First-principles data

Compound  Space group  System  experiment  Theory  Remark  Ionization potential [eV]
ordered MoS$_{1.5}$Te$_{0.5}$  -  2D sheet  -  GGA-PBEsol  doubtful  5.0
h-MgO  P63/mmc  (10-10) surface, 9.1 Å film  MgO (Fm-3m): ionisation energy 6.7 eV (MIES)  rSCAN  -  5.6
hafnium tin sulfide (Hf$_2$SnS$_6$)  C2/m, no. 12  2D sheet, 1 layer  -  HSE06@PBE  -  7.1
Ga$_6$Te$_2$SeS$_3$  -  2D sheet  -  DFT-LDA  doubtful  6.0